Within r2SCAN, cubic rubidium hexafluorosilicate (+1% [001] uniaxial strain) is found to have a CBM effective mass of 0.54 m_e.

Within GFN1-xTB (tight binding), 2H-tungsten diselenide [P6_3/mmc] ((0001) in-plane biaxial strain of +1.5%, no out-of-plane cell relaxation) is found to have a CBM effective mass of 0.68 m_e.